When Ru incorporated on the Fe sublattice (3-fold site) in Fe2SnBiO6 (iron tin bismuth oxide) (space group R3) (1 in 8) is calculated with r²SCAN (remark: not the ground state), the N(E) within ~0.4 eV of EF is 0.304 states/eV per atom, the near-EF spin polarization is -92.58 %, the net spin magnetisation per cell is 32 Bohr magnetons and the highest spin magnetic moment among all atomic sites is 3.896 Bohr magnetons.

We ran vdW-DF3-opt1 on a neutral vacancy on the Al sublattice (site 4 of 7) in Hf5Al11 intermetallic (space group P4mm) (32-atom cell) and found that its N(E) within ~0.4 eV of EF is 0.402 states/eV per atom.